When the Ge_Y–Ge_Y pair in cubic Y2O3 (charge 0, on the Y site with 6 O at 2.25 to 2.33 Å and the Y site with 6 O at 2.28 Å, atom: Ge with 4 O at 1.77 to 1.82 Å, part of the defect) is calculated with r²SCAN, the ground-state q_Bader(Ge) is 2.39 e.
When the etch step (*Ge)(*Si)Si(OH)2 + H2O(g) + H2O(g) → (*Ge)Si(OH)3 + *SiH + H2O(g) (H2O breaking the Si-Si back bond, with a second H2O as the proton's relay; once the site has reacted with 1 H2O) on (100) surface of Si0.5Ge0.5 in the 2×1 reconstruction with one H at each end of every dimer (at the Si that starts bonded to O at 1.64, O at 1.65, Si at 2.36 and Ge at 2.41 Å, whose 2.36 Å bond breaks, 1.22 nm² cell) is calculated with HSE06-D3(BJ)//r²SCAN+rVV10 (remark: not checked against measurements; one random arrangement of the alloy; other bonds change too), the energy of reaction for infinitely separated reactants and products is -0.70 eV, the energy of reaction from infinitely separated reactants to surface-bound products prior to desorption is -1.98 eV and the desorption energy of the gas-phase product is 1.28 eV.
We ran r²SCAN on the Si_La–H_i pair in hexagonal La2O3 (charge +2, C1 but nearly Cs symmetry, local vibrational mode: the 5th highest of 7, mainly a stretch of O-Si) (remark: may depend on the cell's size and k-points) and found that its mode kinetic energy fraction on O at 1.67 Å from the defect's Si is 0.64, its fraction of the mode's kinetic energy localized on the defect's Si atom is 0.23, its KE(O)/KE(mode) for O at 1.65 Å from defect Si (maximum over 3 such atoms) is 0.05, its proportion of the vibrational mode's kinetic energy carried by an O neighbour 1.65 Å away from the Si of the defect (2nd greatest share of 3 such neighbours) is 0.05, its KE(O)/KE(mode) for O at 1.65 Å from defect Si (3rd highest ratio of 3 such atoms) is 0.02 and its vibration angle of the defect's Si atom with respect to the c-axis is 7 deg.
We ran HSE on Bi on Ti's site in anatase TiO2 (I41/amd) (charge 0, spin 1/2, about D2d symmetry, nucleus: O with 2 Ti at 1.97 to 1.99 Å and 1 Bi at 2.18 Å, 2.18 Å from the atom with the most spin, mean of 2 alike) (remark: this charge is never the stable one) and found that its isotropic part of the ¹⁷O hyperfine tensor is -25.3 MHz, its ¹⁷O dipolar hyperfine coupling T (A∥ = a_iso + 2T) is -18.9 MHz, its e²qQ/h for ¹⁷O is 3.70 MHz, its η_EFG is 0.47, its atomic spin population (Voronoi partitioning) is 0.114 electrons and its atomic s spin population ρs (PAW sphere) is 0.004 electrons.
When the reaction Si-O + H2S → Si-SH + H-O of one molecule with one Si-O bond in porous organosilicate glass (SiCOH) with a CH3:Si ratio of 2:3 (Si27C18O45H54 model) (at one 1.61 Å bond picked for a low transition state, with the attacked Si bonded to 4 O, and the leaving O to 2 Si at an angle of 146° to the bond) is calculated with r²SCAN on r²SCAN+rVV10 geometries (remark: the same calculation in r2SCAN+rVV10 missed its lab check on reaction energies; the glass is a bond-switching model), the net reaction energy E_rxn (reference: molecule in vacuum and empty glass matrix, negative values favorable) is 0.84 eV.
When the transition state of the gas-phase ligand exchange W((CH3)3CN)2(N(CH3)2)2 + AlH3 → WH((CH3)3CN)2(N(CH3)2) + AlH2(N(CH3)2) (singlet path, step 2 of 2) is calculated with ωB97X-V, the aluminum–nitrogen distance for the bond that the reaction forms is 1.91 Å and the Mayer bond index of the Al-N bond that the reaction creates is 0.74.
When the TS3 structure on the Si–N cleavage pathway of SiF3-NHCH3 (a molecular model of SiCN) reacting with H3PO4 in water (3 further explicit waters, etchant at 1 mol/L, associative path; at this point: Si-O forms) is calculated with ωB97M-V/SMD//B3LYP-D4, the Si-N Wiberg bond order (bond to the leaving group) is 0.47, the intrinsic atomic orbital (IAO) charge on the Si center is 2.00 e, the intrinsic atomic orbital (IAO) charge of the departing nitrogen is -0.63 e and the forming-bond Si–O Wiberg index is 0.06.
We ran r²SCAN + harmonic transition-state theory on I migration by the interstitial mechanism in TiC (Fm-3m) (at rest I takes a site of C and pushes that atom out) (remark: not checked against measurements; the small cell strains the interstitial, raising its energy; the small cell strains the saddle, raising its energy; a lower path may have been missed; most of the impurity would be trapped at vacancies, so a measured diffusivity would be lower) and found that its common logarithm of the diffusion constant in m² s⁻¹ at 100 °C is -84.0, its common logarithm of the diffusion constant in m² s⁻¹ at 400 °C is -49.4, its common logarithm of the diffusion constant in m² s⁻¹ at 800 °C is -33.3, its activation energy for diffusion from the Arrhenius slope at 400 °C is 5.76 eV and its log10 D0 (D0 in m²/s, T = 400 °C) is -6.3.
We ran HSE on Ni_Mo in 2H-MoSe2 (remark: less sure for a partly filled d or f shell; a charge may not be stable; this method missed its lab check) and found that its (+/0) thermodynamic transition level above the valence band edge is 0.08 eV, its (+/0) thermodynamic transition level below the conduction band edge is 1.34 eV, its (-/2-) thermodynamic transition level above the valence band edge is 1.17 eV and its (-/2-) thermodynamic transition level below the conduction band edge is 0.24 eV.
We ran BEEF-vdW on rev-vdW-DF2 geometries on an ordered monolayer of the carboxylic acid C7HF5O2 (R-COOH → RCOO* + ½ H2, R = pentafluorophenyl) on bare Rh(111) surface (4.02 molecules per nm², 2 per cell) (remark: not checked against measurements) and found that its ΔE_rxn per molecule (vs uncoated surface + gas, negative if favourable) is -1.17 eV and its substrate work function before coating is 5.36 eV.
When the 19 O atoms (those within 4 Å of the defect) at an O vacancy with one H 3.2 Å away (charge -1; as H on metal; the missing O was bonded to 3 In and 1 Ga; the metals nearest to the vacant site are Ga at 1.7 Å, In at 1.8 Å, In at 2.5 Å, Ga at 3.6 Å and Ga at 3.7 Å) in amorphous In-Ga-O with In:Ga = 1:1 is calculated with r²SCAN (remark: not checked against measurements; a learned potential made the glass; metals trap two of the electrons, and in HSE06 such forms are almost never as stable as charge +1; without the cell's charged background, about 0.2 eV higher per unit of positive charge), the site-averaged initial-state O 1s CLBE shift relative to the same sites without the defect is -0.04 eV.
When one NO molecule in SiO2 glass with six Si atoms per OH group (represented by Si36O75H6) (at one cell's lowest site, centred 3.14 Å from the nearest atom of the undisturbed glass, closest contact N to O 2.90 Å) is calculated with rev-vdW-DF2 on r²SCAN+rVV10 geometries (remark: not checked against measurements; the glass is a bond-switching model; the search can miss sites where the gas takes an electron or reacts), the energy of solution from the gas phase (negative if energetically favourable) is -0.31 eV.
We ran rev-vdW-DF2 on the reaction TiCpCl3* → TiCpCl2* + Cl* on Si/Ti-terminated C54-TiSi2(131) (axes a < b < c) (remark: the barrier may be too low, as DFT didn't follow the whole path; it probably has a faster way to split) and found that its breaking Ti-Cl bond distance at the TS is 2.79 Å, its modulus of the imaginary harmonic frequency of the transition structure on a rigid slab is 30 1/cm, its Bader charge on the adsorbate in the transition state (net) is -0.79 e and its E_ZPE(TS) − E_ZPE(IS) is 0.00 eV.
We ran TASK on r²SCAN geometries on ZnSe (space group F-43m) doped with 3.4×10²⁰ cm⁻³ I occupying 1.56% of the Se sublattice (periodic array of neutral dopants, at the undoped r2SCAN lattice, no spin-orbit coupling) (remark: not checked against measurements) and found that its shift of the valence band maximum on doping, referenced to the host atomic cores is -0.024 eV, its valence-band-edge spectral weight after doping is 98 %, its iodine character of the valence band edge is 0.4 %, its change in CBM energy due to doping, with the host atom cores as reference is -0.037 eV, its Bloch character retained by the conduction band edge is 99 % and its I contribution to the conduction band minimum is 0.5 %.
We ran CCSD(T) with a fixed core hole on r²SCAN+rVV10 geometries on a C atom (bonded to 3 C and P) of gaseous (tert-butyl)phosphine (PH2(tBu)) (isolated molecule) and found that its C 1s binding energy shift relative to C bonded to 4 H in gas-phase CH4 is -0.24 eV.
When a surface Cu atom (bonded to H and 9 Cu, and to Si of the adsorbate; 0.1 Å above the adsorbate-free surface's top heavy atom) beside reacted SiH2Br2 (split into BrH2Si (on Cu) and Br (on Cu)) on bare Cu(111) (coverage 1.14 per nm²) is calculated with r²SCAN ΔSCF on r²SCAN+rVV10 geometries (remark: its lab check passed, but had no case like this; other products may be lower), the BE(Cu 2p3/2) relative to the Fermi edge with single-line experimental calibration is 933.03 eV, the Cu 2p3/2 CLS relative to the substrate component is 0.23 eV, the ΔBE_initial(Cu 2p3/2) vs. substrate peak is 0.28 eV and the Cu 2p3/2 core-level shift from the substrate line (final-state part only) is -0.05 eV.